Simulation summary

Formula  Space group  Theory  Electric field gradient V<sub>zz</sub> at the As site [10²¹ V/m²]  EFG asymmetry parameter η at As  As-75 NQR line position [MHz]  C<sub>Q</sub>(⁷⁵As) [MHz]
Ge<sub>2</sub>AsS<sub>2</sub>  C2/m  r²SCAN  5.04  0.63  20.2  37.9
CsRh2As2  I4/mmm  r²SCAN  -6.37  0.00  24.0  47.9